When Ac2O3 [P42/nmc] is calculated with HSE06 hybrid DFT, the calculated band gap is 3.7 eV.

When MgBeSe2 [I-42d] is calculated with r2SCAN meta-GGA, the calculated band gap is 3.3 eV.

We ran HSE06 hybrid DFT on orthorhombic ZnSnN2 [Pna21] and found that its calculated band gap is 1.4 eV.

When Pb3Ge2Se6 [R-3c] is calculated with r2SCAN meta-GGA, the calculated band gap is 1.0 eV.

When Lu2BiInS6 [C2/m] is calculated with r²SCAN+rVV10, the calculated band gap is 2.0 eV.

We ran r2SCAN meta-GGA on ZrMo2O6 [P21/c] and found that its calculated band gap is 0.0 eV.

When K7La5H2O10 [C2/m] is calculated with r2SCAN meta-GGA, the calculated band gap is 3.1 eV.

We ran HSE06 hybrid DFT on TlAlF6 [R-3] and found that its calculated band gap is 5.4 eV.

We ran HSE06 hybrid DFT on LaPtN [I4/mmm] and found that its calculated band gap is 0.0 eV.

We ran r2SCAN meta-GGA on K3Cu3Nb2O2Te6 [I213] and found that its calculated band gap is 1.5 eV.

We ran r2SCAN meta-GGA on LiRuO3 [R-3] and found that its calculated band gap is 1.2 eV.

When KThMg2P2N [P4/nmm] is calculated with r²SCAN+rVV10, the calculated band gap is 1.8 eV.

We ran HSE06 hybrid DFT on LiNbO3-type MgSnO3 and found that its calculated band gap is 4.1 eV. Experiment gives MgSnO3 (phase not stated) an optical gap of 3.38 eV (film, direct allowed, spray-deposited from 1:1 Mg:Sn solution, annealed at 500 C, Tauc plot).

When Ag3Al5S9 [C2] is calculated with DD-r²SCANH with spin-orbit coupling, the calculated band gap is 3.6 eV.

We ran r2SCAN meta-GGA on Ni2RhO4 [Imma] and found that its calculated band gap is 0.0 eV.

When ilmenite NaSbO3 [R-3] (start: r²SCAN) is calculated with GW (G0W0@r²SCAN), the calculated band gap is 5.3 eV. Measurements on NaSbO3 (R-3) find a band gap of 3.6 eV (ilmenite).

We ran HSE06 hybrid DFT on MnV2Te3 [P63/mcm] and found that its calculated band gap is 1.5 eV.

We ran HSEsol on Cd16PbGe15As32 [P-4] and found that its calculated band gap is 0.5 eV.

We ran r²SCAN+rVV10 on Zr6TaIn3C6Bi2 [P2/m] and found that its calculated band gap is 0.0 eV.

We ran r2SCAN meta-GGA on L21 Co2NbSn and found that its calculated band gap is 0.0 eV.

We ran HSEsol on Na5AgGe2Se7 [C2/c] and found that its calculated band gap is 2.1 eV.

When ScMn2Fe4InSn5 [Amm2] is calculated with r2SCAN meta-GGA, the calculated band gap is 0.0 eV.

When SnV4O12 [R-3] is calculated with HSE06 hybrid DFT, the calculated band gap is 3.3 eV.

When HgCd2Te3 [Cc] is calculated with HSE06 hybrid DFT, the calculated band gap is 1.0 eV.